We ran r2SCAN+rVV10 on Pm-3m ScAl3(111) on P63/mmc Ti(0001) and found that its separation work is 3.86 J m-2, its closest atomic contact across the interface is 2.82 Å and its junction contact potential is -0.35 eV.
When a film of tetragonal CrO2(100) on bcc Cr(100) is calculated with r2SCAN+rVV10, the separation work is 3.60 J m-2, the closest atomic contact across the interface is 1.80 Å and the junction contact potential is 2.62 eV.
When P3121 Te(10-10) on Fm-3m KBr(100) is calculated with r2SCAN+rVV10, the separation work is 0.21 J m-2, the closest atomic contact across the interface is 3.43 Å and the interface dipole barrier is 0.54 eV.
When a film of pyrite CuS2(100) on rhombohedral In6WO12(11-20) is calculated with r2SCAN+rVV10 (remark: this method failed a lab check: work of separation), the separation work is 0.57 J m-2.
We ran r2SCAN+rVV10 on a film of monoclinic Pb2O3(10-1) on B1 MgO(100) and found that its separation work is 0.74 J m-2, its closest atomic contact across the interface is 2.10 Å and its interface dipole barrier is 0.29 eV.
We ran r2SCAN+rVV10 on a film of rhombohedral RbDyO2(0001) on tetragonal InGaSb2(112) [zincblende (110)] and found that its separation work is 0.29 J m-2, its closest atomic contact across the interface is 3.70 Å and its interface dipole barrier is -2.37 eV.
We ran r2SCAN+rVV10 on R-3m Ba3P2O8(0001) on P63mc AlN(11-20) and found that its separation work is 0.66 J m-2, its closest atomic contact across the interface is 1.91 Å and its interface dipole barrier is -3.34 eV.
We ran r2SCAN+rVV10 on a film of orthorhombic LaRh(010) on tetragonal BaS3(100) (remark: this method failed a lab check: work of separation) and found that its separation work is 3.31 J m-2.